{"formula": "S4 Ti1 Zr1", "sg": "P2/m, No. 10", "case": "ε_biax = -1.5% in the (100) plane", "xc": "MACE-MPA-0+D3(BJ) (machine-learned potential)", "mean atomic volume [Å3/atom]": 20.4}
{"formula": "Ag2 Ge1 Se4 Zn1", "sg": "Pmn21, No. 31", "xc": "DFT (r2SCAN)", "formation enthalpy [eV atom⁻¹]": -0.38}
{"formula": "Pb4 S2 Se3 Sn1", "sg": "R3m, No. 160", "xc": "PET-OMat-S (machine-learned potential)", "mean atomic volume [Å3/atom]": 28.4}
{"formula": "Ca1 Mo2 O8 Sr1", "sg": "I-4, No. 82", "xc": "DFT (PBEsol)", "remark": "doubtful: two programs disagree under PBEsol", "k at 193 nm": 0.783}
{"formula": "Hg1 Lu1 Sn2", "sg": "P4/nmm, No. 129", "xc": "r2SCAN+rVV10+SOC", "density of states within about 0.2 eV of the Fermi energy [states/eV per atom]": 0.421}
{"formula": "Ag7 Pt1", "sg": "C2/m, No. 12", "xc": "DFT (r2SCAN)", "formation enthalpy [eV atom⁻¹]": -0.01}
{"formula": "Cu1 F6 K1 Na1 Rb1", "sg": "F-43m, No. 216", "xc": "hybrid DFT (HSE06)", "total magnetic moment per atom [Bohr magnetons per atom]": 0.20}
{"formula": "Co4RuNi", "sg": "P-6m2", "xc": "PET-OMat-S (machine-learned potential)", "formation enthalpy [eV atom⁻¹]": 0.08}
{"formula": "Cs2 Ge1 S4 Sn1 Sr1", "sg": "Cm, No. 8", "xc": "AM05", "conduction-band effective mass [m₀]": 0.46}
{"formula": "La2Fe2O3S2", "sg": "I4/mmm", "xc": "DFT (r2SCAN)", "remark": "doubtful: the average over energy may be far from the value at the Fermi level itself, and can even change the other way", "density of states within about 0.2 eV of the Fermi energy [states/eV per atom]": 0.256}
{"formula": "Bi1 Th1", "sg": "R-3m, No. 166", "case": "under uniaxial strain of +1% in the [0001] direction", "xc": "DFT (PBEsol)", "mean ε_trans [%]": -0.463}
{"formula": "Bi5 Hg2 Pb1", "sg": "Cm, No. 8", "case": "ε_biax = +0.8% in the (010) plane", "xc": "DFT (PBEsol)", "longest center-to-vertex distance in the Hg coordination polyhedron [Å]": 3.907, "strain perpendicular to the (010) plane [%]": -1.132}